DFT results

- CuAu-type NbIr: PBEsol+DMFT maximum PM-phase persistent d-shell moment 0.088 μ_B, largest instantaneous d-shell moment m_inst 1.714 μ_B, mass enhancement m*/m 1.073
- Ti2Au3Ag (P4mm, No. 99): PBEsol+DMFT maximum PM-phase persistent d-shell moment 0.443 μ_B, largest instantaneous d-shell moment m_inst 1.704 μ_B, mass enhancement m*/m 1.484
- CaVZnF6 (P312), +1.2% biaxial strain in the (0001) plane: PBEsol+DMFT maximum PM-phase persistent d-shell moment 2.994 μ_B, largest instantaneous d-shell moment m_inst 3.020 μ_B
- CoInO4 (P21/c), on the lattice of IrInO4: PBEsol+DMFT maximum PM-phase persistent d-shell moment 2.015 μ_B, largest instantaneous d-shell moment m_inst 2.393 μ_B
- Sc3Co2Ga (P4/mmm, No. 123): PBEsol+DMFT maximum PM-phase persistent d-shell moment 0.365 μ_B, largest instantaneous d-shell moment m_inst 1.465 μ_B, mass enhancement m*/m 1.607
- Mn3V2O8 (manganese orthovanadate) (P-1, No. 2): PBEsol+DMFT maximum PM-phase persistent d-shell moment 4.794 μ_B, largest instantaneous d-shell moment m_inst 4.816 μ_B
- RuAl3 (Cmcm), on the lattice of NiAl3: PBEsol+DMFT maximum PM-phase persistent d-shell moment 0.060 μ_B, largest instantaneous d-shell moment m_inst 1.321 μ_B, mass enhancement m*/m 1.065
- FeN4 (P-1), -3% biaxial strain in the (001) plane: PBEsol+DMFT maximum PM-phase persistent d-shell moment 0.210 μ_B, largest instantaneous d-shell moment m_inst 1.325 μ_B, mass enhancement m*/m 1.371
- V3Ag2 (Fmmm, No. 69): PBEsol+DMFT maximum PM-phase persistent d-shell moment 0.316 μ_B, largest instantaneous d-shell moment m_inst 1.988 μ_B, mass enhancement m*/m 1.290
- Ti2AlN (P6_3/mmc, No. 194), +2.25% shear strain between [0001] and [11-20]: PBEsol+DMFT maximum PM-phase persistent d-shell moment 0.060 μ_B, largest instantaneous d-shell moment m_inst 1.552 μ_B, mass enhancement m*/m 1.163
- L12 PtNi3: PBEsol+DMFT maximum PM-phase persistent d-shell moment 0.324 μ_B, largest instantaneous d-shell moment m_inst 1.056 μ_B, mass enhancement m*/m 2.003
- WNi2Al (P4/mmm, No. 123): PBEsol+DMFT maximum PM-phase persistent d-shell moment 0.078 μ_B, largest instantaneous d-shell moment m_inst 0.995 μ_B, mass enhancement m*/m 1.183
- LaRhH6 (R-3m): PBEsol+DMFT maximum PM-phase persistent d-shell moment 0.000 μ_B, largest instantaneous d-shell moment m_inst 1.129 μ_B
- PrFe2 (Fd-3m, No. 227): PBEsol+DMFT maximum PM-phase persistent d-shell moment 1.127 μ_B, largest instantaneous d-shell moment m_inst 2.052 μ_B, mass enhancement m*/m 2.483
- LaZrCo2Si2 (P-3m1): PBEsol+DMFT maximum PM-phase persistent d-shell moment 0.265 μ_B, largest instantaneous d-shell moment m_inst 1.444 μ_B, mass enhancement m*/m 1.333
- Ti2ZnSn (C2/m): PBEsol+DMFT maximum PM-phase persistent d-shell moment 0.303 μ_B, largest instantaneous d-shell moment m_inst 1.698 μ_B, mass enhancement m*/m 1.339
- Ni3Ag (Pm-3m, No. 221): PBEsol+DMFT maximum PM-phase persistent d-shell moment 0.409 μ_B, largest instantaneous d-shell moment m_inst 1.020 μ_B, mass enhancement m*/m 2.853
- full-Heusler ScCo2Sn, -1.5% biaxial strain in the (001) plane: PBEsol+DMFT maximum PM-phase persistent d-shell moment 0.464 μ_B, largest instantaneous d-shell moment m_inst 1.428 μ_B, mass enhancement m*/m 1.969
- PdSe2Br6 (P-1, No. 2), at 2 GPa: PBEsol+DMFT maximum PM-phase persistent d-shell moment 0.000 μ_B, largest instantaneous d-shell moment m_inst 0.791 μ_B
- IrCo (Fddd, No. 70): PBEsol+DMFT maximum PM-phase persistent d-shell moment 0.475 μ_B, largest instantaneous d-shell moment m_inst 1.566 μ_B, mass enhancement m*/m 1.586
- Mg6NiPtPd4 (I4/mmm), -0.8% uniaxial strain along [001]: PBEsol+DMFT maximum PM-phase persistent d-shell moment 0.085 μ_B, largest instantaneous d-shell moment m_inst 0.872 μ_B, mass enhancement m*/m 1.089
- V6IrAl (Pm-3, No. 200): PBEsol+DMFT maximum PM-phase persistent d-shell moment 0.193 μ_B, largest instantaneous d-shell moment m_inst 1.882 μ_B, mass enhancement m*/m 1.264
- gamma′-TaCo3, +1.6% biaxial strain in the (111) plane: PBEsol+DMFT maximum PM-phase persistent d-shell moment 0.235 μ_B, largest instantaneous d-shell moment m_inst 1.449 μ_B, mass enhancement m*/m 1.508
- FeSc3N (Pm-3m): PBEsol+DMFT maximum PM-phase persistent d-shell moment 1.797 μ_B, largest instantaneous d-shell moment m_inst 2.378 μ_B, mass enhancement m*/m 3.075